Computed values

formula & symmetry & method & electron density of states mass [m_e] & effective density of conduction states at 300 K [per cm³] & distance to the next conduction band [eV] & hole mass [m_e] & hole density of states mass [m_e] & effective density of valence states at 300 K [per cm³] \\
\hline
AgZnPO4 & P21 & r²SCAN & 0.44 & 7.3e+18 & 2.05 & 13 & 13 & 1.2e+21 \\
PtSnSe & P213, No. 198 & r²SCAN & 3.4 & 1.5e+20 & 0.00 & 0.32 & 1.9 & 6.5e+19 \\